Q: What does DFT-PBEsol give for C5Ta4Zr in R-3m, No. 166 (-1.5% (0001) biaxial strain)?
A: The unit cell dimension a is 3.120 angstrom, the cell length c is 39.27 angstrom, the density is 13.17 g/cm³, the average nearest-neighbour interatomic distance is 2.215 angstrom, the minimum first-shell coordination distance d_min of C is 2.198 angstrom and the distance from C to its farthest first-shell neighbor is 2.291 angstrom.